formula & space group & case & functional & result & experimental value \\
\hline
MgO$_{4}$Os & #30 & - & GGA-PBEsol & lowest optical phonon at the zone centre (negative if imaginary) 164.3 cm⁻¹ & - \\
laitakarite (Bi$_{4}$Se$_{3}$) & - & -4.5% uniaxial strain along [1-100], other dimensions held & MACE-MPA-0+D3(BJ) (machine-learned potential) & lowest optical phonon at the zone centre (negative if imaginary) 36.56 cm⁻¹ & - \\
Al$_{4}$As$_{2}$NP & #111 & -2% biaxial strain in the (001) plane & HSE06 hybrid DFT & lowest optical phonon at the zone centre (negative if imaginary) 111.6 cm⁻¹ & - \\
Mg$_{2}$NSb & #166 & on the lattice of Mg2BiN & HSE06 hybrid DFT & lowest optical phonon at the zone centre (negative if imaginary) 42.33 cm⁻¹ & - \\
F$_{6}$HgNa$_{3}$ & #146 & - & HSE06 hybrid DFT & lowest optical phonon at the zone centre (negative if imaginary) -437.5 cm⁻¹ & - \\
H$_{2}$PtRb & #63 & - & r2SCAN meta-GGA & lowest optical phonon at the zone centre (negative if imaginary) 18.99 cm⁻¹ & - \\
Al$_{2}$O$_{3}$ & #194 & - & GGA-PBEsol & lowest optical phonon at the zone centre (negative if imaginary) 154.0 cm⁻¹; mean lattice thermal conductivity at 300 K 15.87 W/(m K); lattice thermal conductivity across the c axis at 300 K 15.43 W/(m K); lattice thermal conductivity along the c axis at 300 K 16.73 W/(m K); mean lattice thermal conductivity at 300 K with a single isotope of each element 15.88 W/(m K) & Al2O3 (corundum, R-3c): thermal conductivity = 40 W/(m K), thermal conductivity = 0.3 W/(cm K) (in the basal plane, 298 K); Al2O3 (phase not stated): thermal conductivity = 0.35 W/(cm K) (along c, 298 K) \\
ZrPtSi2 & R-3m & - & DFT-LDA & lowest optical phonon at the zone centre (negative if imaginary) 135.0 cm⁻¹ & - \\
F$_{6}$LiRu & #148 & - & HSE06 hybrid DFT & lowest optical phonon at the zone centre (negative if imaginary) 54.26 cm⁻¹ & - \\
Al$_{2}$LuSi$_{2}$ & #164 & +0.8% biaxial strain in the (0001) plane & HSE06 hybrid DFT & lowest optical phonon at the zone centre (negative if imaginary) 151.1 cm⁻¹ & - \\
GeRuSi & #189 & - & PET-OMat-S (machine-learned potential) & lowest optical phonon at the zone centre (negative if imaginary) 66.80 cm⁻¹ & - \\
GaH$_{2}$K & #63 & - & PET-OMAD-S (machine-learned potential) & lowest optical phonon at the zone centre (negative if imaginary) 90.59 cm⁻¹ & - \\
Mg$_{6}$S$_{5}$Se & #12 & - & PET-OMAD-S (machine-learned potential) & lowest optical phonon at the zone centre (negative if imaginary) 119.7 cm⁻¹ & - \\
Hf$_{3}$SSe$_{5}$ & #156 & - & rVV10 & lowest optical phonon at the zone centre (negative if imaginary) 18.10 cm⁻¹ & - \\
Ga$_{3}$In$_{3}$P$_{4}$Sb$_{2}$ & #8 & +0.8% biaxial strain in the (001) plane & GGA-PBEsol & lowest optical phonon at the zone centre (negative if imaginary) 30.94 cm⁻¹ & - \\
AsRhSe & #198 & - & PET-MAD-S 1.6 (machine-learned potential) & lowest optical phonon at the zone centre (negative if imaginary) 119.9 cm⁻¹; mean lattice thermal conductivity at 300 K 27.43 W/(m K); mean lattice thermal conductivity at 300 K with a single isotope of each element 29.16 W/(m K) & - \\